Formula; Space group; System; Method; Remark; Result
CuCo4Rh2Te12; C2/m, no. 12; -; r²SCAN+rVV10; -; magnetic moment 0.00 μB/atom
Pt6Ga5Sn; P-62m, no. 189; -; PBEsol; -; formation energy -0.62 eV/atom
K2Hf3Pd9As3P4; P-6, no. 174; (11-20) slab; r²SCAN+rVV10; perhaps lowered by a distortion; surface energy 1.13 J/m2
ordered In0.8Ga0.2As; R3m, no. 160; (11-20) slab; r²SCAN; -; surface energy 0.56 J/m2
Mn2Co2Al; I4/mmm, no. 139; -; r²SCAN; -; "density 6.90 g/cm³; energy above competing phases 54 meV/atom; cohesive energy 4.20 eV/atom; states at Fermi level 0.44 per eV per atom"
LiB6C; Amm2, no. 38; -; r²SCAN; -; "density 2.29 g/cm³; energy above competing phases 78 meV/atom; cohesive energy 5.99 eV/atom"
La16Ni7GaO24F16; P-1, no. 2; -; r²SCAN+U; the magnetic order is undecided; "largest atomic moment 1.68 μB; magnetisation 0.04 T; lead of parallel spins over the best other order -54 meV per magnetic atom"
Sc2Hf3C2N3; I4/mmm, no. 139; -; r²SCAN; -; theoretical band gap 0.00 eV
Ca4Nb2O9; P21/c; (10-2) surface; r²SCAN; -; surface energy 1.13 J/m2
Zr19C16As4; C2/m; -; r²SCAN; -; theoretical band gap 0.00 eV
La2YGa; P4/mmm, no. 123; -; r²SCAN; -; volume 28.8 Å³/atom
Co2Ni2Pt5; I4/mmm, no. 139; -; r²SCAN; -; "density 16.58 g/cm³; energy above competing phases 5 meV/atom; cohesive energy 5.38 eV/atom; states at Fermi level 0.90 per eV per atom"
Ba2Ge3SiO10; C2/m; -; a search for surface states (r²SCAN); -; "theoretical reach of empty surface states into the gap 0.00 eV; theoretical reach of filled surface states into the gap 0.00 eV; theoretical part of the gap that surface states fill 0.00 eV"
Ba2GaV2O9; P2_1/m, no. 11; -; r²SCAN+U; -; bulk modulus 57 GPa
LiCoGa2; Fm-3m; (331) surface; r²SCAN+rVV10; -; work function 3.74 eV
CaGa2O(BO3)2; R-3c, no. 167; -; r²SCAN; -; magnetic moment 0.00 μB/atom
Ac2Zr2O7; Imma, no. 74; -; HSE06; -; "theoretical least direct gap 5.19 eV; density 7.52 g/cm³; energy above competing phases 54 meV/atom"
ordered RbMg0.5Zn0.5F3; P4/mmm, no. 123; -; r²SCAN; -; volume 13.6 Å³/atom
La2ZnHfO6; P2_1/c, no. 14; In on the Zn site (In_Zn); the study of a defect in HSE06 (with r²SCAN's lattice and size correction); -; "In's donor level below the conduction-band bottom, by HSE06 0.96 eV; defect's acceptor level by HSE06, above the valence-band top 4.87 eV; defect's deepest level by HSE06, from the nearer band edge 0.96 eV"
9R-barium ruthenate; R-3m, no. 166; -; PBEsol; -; formation energy -1.91 eV/atom
Sr3TaF11; Cmce, no. 64; -; r²SCAN+rVV10; -; magnetic moment 0.00 μB/atom
As2S3; I213; (301) surface; r²SCAN+rVV10; may be polar; surface energy 0.26 J/m2
Sr2TaN3; C2/c, no. 15; -; r²SCAN; -; "density 6.20 g/cm³; energy above competing phases -156 meV/atom; cohesive energy 5.68 eV/atom"
CaCu7Mn4AlGe3Se16; P1, no. 1; -; HSE06; -; "density 4.88 g/cm³; energy above competing phases 37 meV/atom"
Ni3Mn3V4O16; R32; -; r²SCAN+U; the magnetic order is undecided; magnetic moment 0.23 μB/atom
Sr3TeSe2; P-3m1, no. 164; (01-12) slab; r²SCAN+rVV10; -; surface energy 0.47 J/m2
BeSiB2; I4_1/amd, no. 141; -; r²SCAN; -; "density 2.65 g/cm³; energy above competing phases 223 meV/atom; cohesive energy 5.07 eV/atom; states at Fermi level 0.01 per eV per atom"
Li4MgCdAs2Te; P3m1, no. 156; (01-12) slab; r²SCAN+rVV10; -; surface energy 0.56 J/m2
BiMg3Al5Te9; P1, no. 1; -; r²SCAN+rVV10; -; formation energy -0.61 eV/atom
AlVO3; R-3, no. 148; -; HSE06; -; magnetic moment 0.00 μB/atom
CsIrGa4Sb2; P4/mmm, no. 123; face: (0 0 1); r²SCAN, with faces that a learned potential relaxed and DFT didn't; -; formation energy of a 5 nm particle, from slabs that a learned potential relaxed and DFT didn't -0.265 eV per atom
LiCuAl2S4; Pmn21; Ni on Cu's site; the study of a defect (r²SCAN, against HSE06's band edges); -; defect's formation energy in mid-gap, under the growth that favours it 0.41 eV